Computed values

TiV3 in P4/nmm by PBEsol (remark: doubtful) -> phonon-limited resistivity at 300 K 66.3 μΩ cm
Sc3S2 in R-3m, No. 166, under uniaxial strain of +2.4% in the [0001] direction, other dimensions fixed by r2SCAN -> phonon-limited resistivity at 300 K 92.5 μΩ cm
MgZrAg in P63/mmc, No. 194 by r2SCAN -> phonon-limited resistivity at 300 K 40.5 μΩ cm
NiAs2 (nickel diarsenide) in Pnnm, No. 58, fixed NiP2 cell by r2SCAN -> phonon-limited resistivity at 300 K 12.1 μΩ cm
ZrTi2N3 in P-6m2, No. 187 by r2SCAN (remark: doubtful) -> phonon-limited resistivity at 300 K 23.0 μΩ cm
WNbC2 in P31m, No. 157 by PBEsol -> phonon-limited resistivity at 300 K 48.7 μΩ cm
LaNi3ZnAl in P2/m, No. 10 by r2SCAN -> phonon-limited resistivity at 300 K 24.0 μΩ cm
Au2B in P63/mmc, No. 194 by PBEsol -> phonon-limited resistivity at 300 K 13.5 μΩ cm
CoGe2Al6 in P-62m, No. 189 by r2SCAN -> phonon-limited resistivity at 300 K 14.6 μΩ cm
WRh in Pmma, No. 51 by r2SCAN -> phonon-limited resistivity at 300 K 13.1 μΩ cm
Hf2SbS in R3m, No. 160 by r2SCAN (remark: doubtful) -> phonon-limited resistivity at 300 K 60.4 μΩ cm
MgRuIrGa in F-43m by PBEsol -> phonon-limited resistivity at 300 K 12.4 μΩ cm
Sc5In in P-62m, No. 189 by r2SCAN -> phonon-limited resistivity at 300 K 125.9 μΩ cm
Ta2Ru in I4/mmm by r2SCAN -> phonon-limited resistivity at 300 K 43.8 μΩ cm
NbNiCu2 in Pmmn, No. 59 by PBEsol -> phonon-limited resistivity at 300 K 31.2 μΩ cm
CaScTaCu2 in I-4m2, No. 119 by r2SCAN -> phonon-limited resistivity at 300 K 163.0 μΩ cm